We ran SG4 on HfTiSi<sub>2</sub> (hafnium titanium silicide) (#38) and found that its V/N is 15.7 Å³ per atom.
We ran r2SCAN on TaTiN2 (P321) and found that its DOS near E<sub>F</sub> (about ±0.4 eV) is 0.373 states/eV per atom.
We ran DD-RSH-CAM+SOC on LiNbO3-type ZnGeO<sub>3</sub> (#161) and found that its calculated E<sub>g</sub> is 5.21 eV.
We ran PBEsol on ScSnIO<sub>6</sub> (#149) (+1.2% biaxial strain in the (0001) plane) and found that its strain energy is 2.931 meV atom⁻¹ and its ⟨σ<sub>∥</sub>⟩ (tension positive) is 2.775 GPa.
We ran PBEsol on MoRu<sub>3</sub>Si<sub>4</sub> (molybdenum ruthenium silicide) (#146) and found that its second-order elastic constant C<sub>33</sub> is 436.6 GPa, its second-order elastic constant C<sub>44</sub> is 80.73 GPa, its VRH Poisson's ratio is 0.305, its longitudinal wave speed c<sub>L</sub> in a polycrystal is 6.783 km/s, its v<sub>t</sub> (polycrystal) is 3.591 km/s and its Debye temperature from elastic constants is 506.1 K.
When L12 FePt3 (Pm-3m) is calculated with HSE06 (remark: not the ground state; without LO-TO splitting), the highest optical phonon frequency at Γ is 189 1/cm.
We ran MEAM (force field) on Ti<sub>3</sub>Pt intermetallic (#223) (+2% biaxial strain in the (111) plane) and found that its lowest zone-centre optic mode frequency (negative when imaginary) is 98.34 1/cm.
We ran HSE06 on Li5Pt (P-62m) and found that its lowest zone-centre optic mode frequency (negative when imaginary) is 130.8 1/cm.
When HgZn<sub>4</sub>S<sub>4</sub>Te (#160) is calculated with PET-MAD-S 1.6 (machine-learned potential), the enthalpy of formation is -0.72 eV per atom.
When VBr2 (P-3m1) is calculated with MACE-MPA-0+D3(BJ) (machine-learned potential), the highest Γ-point phonon frequency of the simulation cell is 238.7 1/cm.
When Li<sub>2</sub>SnI<sub>6</sub> (lithium tin iodide) (#148) is calculated with HSE06+D3, the lowest zone-centre optic mode frequency (negative when imaginary) is 46.15 1/cm.
We ran PBEsol on WRh<sub>3</sub> intermetallic (#194) and found that its DOS near E<sub>F</sub> (about ±0.2 eV) is 0.731 states/eV per atom.